Calculated properties

ωB97M-V//ωB97X-D3(BJ) gives the dissociation of gas-phase GeHF2Cl⁺ into GeHFCl⁺ and F (remark: not checked against measurements) a dissociation energy at 0 K of 1.83 eV.
rev-vdW-DF2 predicts that Rh(acetylacetonato)3 on (111)-oriented Rh with predeposited H at an areal density of 5.1 atoms/nm² (1.57 nm² cell, acac: acetylacetonate) has a shortest bond from adsorbate C to surface Rh of 2.15 Å, a shortest bond from adsorbate O to surface Rh of 2.03 Å, a longest C-C bond length within the adsorbate of 1.52 Å, a longest Rh-O bond length within the adsorbate of 2.08 Å and a longest C-O bond length within the adsorbate of 1.41 Å.
r2SCAN+rVV10 gives the reaction [C6H6N]* + MoCl5 → Cl* + [C6H6N]MoCl4 at a full inhibitor layer of aniline (bound by aniline + OH* → C6H6N* + H2O; 3.9 per nm²), less one molecule per cell, on amorphous Ta2O5 surface with an OH density of 4.7 nm⁻² (1.27 nm² periodic slab model) (remark: not checked against measurements; one patch of a glass that a learned potential made; the separated products may be too high; the slab has a lower form) a reaction energy (from the separated reactants to the separated products) of -0.33 eV.
DFT (r2SCAN) gives a Ga atom (bonded to 4 O at 1.84 to 1.98 Å) in amorphous Ga-Zn mixed oxide with a molar Ga-to-Zn ratio of 1:1 (melt-quench model no. 2, without defects) (remark: such values missed their lab check; a learned potential made the glass) a quadrupole coupling C_Q of ⁷¹Ga of 24.5 MHz and a field-gradient asymmetry η of 0.34.
DFT (r2SCAN) predicts that an In atom (bonded to 4 O at 1.99 to 2.12 Å) in amorphous 4:2:3 indium-gallium-zinc oxide (melt-quench model no. 3, without defects) (remark: such values missed their lab check, which had only other elements; a learned potential made the glass) has a quadrupole coupling C_Q of ¹¹⁵In of -281 MHz and a field-gradient asymmetry η of 0.66.
r2SCAN+rVV10 gives HCl adsorbed on Ge(110), with one H on each top Ge atom (coverage 0.74 per nm², intact) (remark: not checked against measurements) an adsorption energy (negative if bound) of -0.15 eV.
DFT (PBEsol) gives wurtzite ZnO with Na on 4.17% of the cation sites and compensating vacancies on 2.08% of the O sites (stress-free, one quasi-random Zn46Na2O47 cell, single domain) (remark: not checked against measurements) an elastic constant C11 of 185 GPa, an elastic constant C12 of 113 GPa, an elastic constant C13 of 99 GPa, an elastic constant C33 of 189 GPa and an elastic constant C44 of 33 GPa.
transition-state theory on optB88-vdW//r2SCAN+rVV10 gives TiI4 adsorbed on clean TiN(100) (cell footprint 1.16 nm², gas pressure set to 10 Pa) (remark: not checked against measurements) a log10 of the equilibrium fractional coverage by the intact molecule, ignoring reactions (250 °C) of 0.0.
HSE06 on r2SCAN geometries predicts that an In atom (bonded to 6 O; 2.73 Å from the defect) at interstitial H (charge -1; as a hydroxyl; nearest metals In at 2.6 Å, In at 2.7 Å, Ga at 2.8 Å, In at 2.8 Å and In at 3.0 Å) in a-InGaZnO4 obtained at a quenching rate of 270 K ps⁻¹ (remark: such values missed their lab check, which had only other elements; a learned potential made the glass; metals trap two of the electrons, and in HSE06 such forms are almost never as stable as charge +1; includes a lasting rearrangement of the glass) has a quadrupole coupling C_Q of ¹¹⁵In of -417 MHz.
r2SCAN+rVV10 predicts that a surface Ru atom (bonded to H, 6 Al and 4 Ru; level with the adsorbate-free surface's top heavy atom; one of 2 alike) beside reacted Pt(MeCp)Me3 (split into C8H12Pt (on Al and Ru), CH3 (on Al and Ru) and H (on Ru)) on clean RuAl(110) (adsorbed at an areal density of 1.00/nm²) (remark: other products may be lower) has a bond length Ru-H of 1.74 Å, a shortest bond length Ru-Al of 2.54 Å, a longest bond length Ru-Al of 2.68 Å, a shortest bond length Ru-Ru of 2.86 Å and a longest bond length Ru-Ru of 3.03 Å.
DFT (r2SCAN) predicts that an In atom (bonded to 6 O; to 5 O without the defect; 3.56 Å from the defect) at an O vacancy holding one H (charge -1; as H on metal; the missing O was bonded to 3 In; nearest metals In at 1.9 Å, In at 2.2 Å, In at 2.4 Å, In at 2.5 Å and Ga at 3.6 Å) in amorphous 5:1:6 indium-gallium-zinc oxide (remark: such values missed their lab check, which had only other elements; a learned potential made the glass; it may ionize in a larger cell; metals trap two of the electrons, and in HSE06 such forms are almost never as stable as charge +1; includes a lasting rearrangement of the glass) has a quadrupole coupling C_Q of ¹¹⁵In of -124 MHz and a field-gradient asymmetry η of 0.89.
rev-vdW-DF2 predicts that chlorine abstraction from adsorbed Al(N(CH3)2)2Cl by the aluminum/cobalt-terminated (110) face of CoAl to leave Al(N(CH3)2)2 and Cl on the surface (remark: this method puts whole depositions too far uphill) has a reaction energy (each species adsorbed separately) of 0.03 eV.
DFT (r2SCAN) gives an In atom (with a share of the trapped electrons; neighbours O at 2.13, 2.22 and 2.32 Å; nearest metal In at 2.77 Å; 4.4 Å from the defect) at interstitial H (charge -1; as a hydroxyl; nearest metals In at 2.5 Å, In at 2.7 Å, Ga at 2.8 Å, In at 2.8 Å and In at 2.9 Å) in amorphous 2:2:1 indium-gallium-zinc oxide (remark: a learned potential made the glass; metals trap two of the electrons, and in HSE06 such forms are almost never as stable as charge +1) a gain of s electrons in the atom's sphere (relative to the same atom without the defect) of 0.14.
rev-vdW-DF2 gives the reaction CH3NHC* → CH3NC* + H* on Ni-terminated δ-Ni2Si(100) (axes b < a < c) (remark: not checked against measurements) a reaction energy (each species adsorbed separately) of -0.24 eV.
ωB97M-V/SMD//B3LYP-D4 with no outer waters and a literature proton hydration energy predicts that [In(NH3)3(H2O)3]³⁺(aq) ⇌ [In(NH3)3(OH)(H2O)2]²⁺(aq) + H⁺(aq) (remark: this method missed its lab check; the method's mean absolute error on like measurements is 4.1 log units) has a pKa at 25 °C of 1.2 and a standard Gibbs energy of reaction at 25 °C of 6.6 kJ/mol.
r2SCAN+rVV10 gives polar orthorhombic (Pca21) ZrO2 with Gd on 12.5% of the cation sites, Ge on 6.25% of the cation sites and compensating vacancies on 3.12% of the O sites (stress-free, one quasi-random Zr26Gd4Ge2O62 cell) (remark: not checked against measurements; the polar phase is strongly distorted) a mean optical permittivity of 4.83.
scalar-relativistic CCSD(T) predicts that an isolated pair of neutral Cr and Pb atoms (lowest electronic state found, head-on collision, by centre-of-mass energy) (remark: not checked against measurements; lacks spin-orbit coupling, which matters here) has a distance of closest approach (at 1 eV) of 2.090 Å, a distance of closest approach (at 3 eV) of 1.940 Å, a distance of closest approach (at 10 eV) of 1.707 Å, a distance of closest approach (at 30 eV) of 1.458 Å and a distance of closest approach (at 100 eV) of 1.163 Å.
r2SCAN+rVV10 predicts that Al(111) with Co in a quarter of its top layer (remark: the slab's magnetism may be an artefact; the clean slab's structure differs between functionals; the added element's arrangement is assumed) has a work function of 4.07 eV.
RPA@PBEsol//r2SCAN+rVV10 predicts that adsorbed N atom on the bare (110) surface of molybdenum (areal density of adsorbates: 0.89 nm⁻²) (remark: not checked against measurements) has an adsorption energy (negative if bound) of -6.34 eV.
r2SCAN+rVV10 gives a vacuum-separated ZrO2 (001) slab containing 12 cation planes and constructed from the non-centrosymmetric orthorhombic structure (space group Pca2_1) (P along c, 1 F⁻ adsorbed on the P+ surface and 1 F substituting for O on the P− surface per 27 Å²) (remark: not checked against measurements) a spacing between cation layers 1 and 2 (counted from the polarization's positive face) of 2.408 Å, a spacing between cation layers 2 and 3 (counted from the polarization's positive face) of 2.521 Å, a spacing between cation layers 3 and 4 (counted from the polarization's positive face) of 2.530 Å, a spacing between cation layers 4 and 5 (counted from the polarization's positive face) of 2.539 Å, a spacing between cation layers 5 and 6 (counted from the polarization's positive face) of 2.540 Å and a spacing between cation layers 6 and 7 (counted from the polarization's positive face) of 2.541 Å.
r2SCAN+rVV10 gives rutile TiO2 with 2 Al for Ti and 1 O vacancy in 16 formula units (lowest arrangement found, (101) film strained 50% of the way to the lattice of SnO2, space group P1) (remark: not checked against measurements; the rutile cell can't hold a distortion that may lower it; for one orientation of the dopants) a mean bond length of Al of 1.916 Å, a shortest bond of Al of 1.855 Å, an effective coordination number of Al of 5.9, a largest displacement of Al from its ideal site of 0.08 Å, a mean bond length of Ti of 1.941 Å and a shortest bond of Ti of 1.737 Å.
PBE0-D3(BJ)/SMD//B3LYP-D4 gives GeH(GeH3)(OH)-H oxidation at the Ge-H bond (Ge cluster model, oxidant: HO2⁻, solvent: water) (extra explicit H2O: 3, etchant: 1 mol/L, reaction type: multistep oxidation) (remark: this method missed its lab check; ωB97M-V's barriers for Ge and SiGe are far above those from measured etch rates) a Gibbs energy barrier at 25 °C (largest rise from the reactants or any minimum reached first) of 99.2 kJ/mol and a log10 of the Eyring rate per bond in s⁻¹ (25 °C, 1 mol/L of etchant) of -4.6.
RPBE on rescaled r2SCAN geometries gives a freestanding 1.42 nm (111) film of scandium trialuminide (Pm-3m, #221) (conduction along [1-21] at 300 K, 6 atomic planes thick) (remark: not checked against measurements) a ballistic conductance per width of 6.70 G₀/nm, a ballistic conductance per cross-sectional area of 0.362 ×10¹⁵ S/m², a ratio to the bulk's ballistic conductance per area of 0.651 and a ratio to the bulk's conductivity (at the same constant relaxation time) of 0.387.
r2SCAN+rVV10 gives an m-Hf0.5Zr0.5O2 (111) slab in vacuum (P21/c, 5 cation layers) (alternating planes of hafnium and zirconium, 2 by 1 cell, pristine surfaces) (remark: not checked against measurements; the k-mesh can miss a band edge) an electron affinity (from the bulk band edge, mean of both faces) of 3.00 eV.